zinc-blende CdS [F-43m], Sb on S's site | DD-RSH-CAM | distance from the Sb atom to its nearest neighbour, S (charge +5) 2.43 Å | displacement of the Sb atom from the lattice site (charge +5) 2.07 Å | distance from the Sb atom to its nearest neighbour, S (charge +3) 2.48 Å | displacement of the Sb atom from the lattice site (charge +3) 1.51 Å | distance from the Sb atom to its nearest neighbour, S (charge +1) 2.51 Å | displacement of the Sb atom from the lattice site (charge +1) 0.74 Å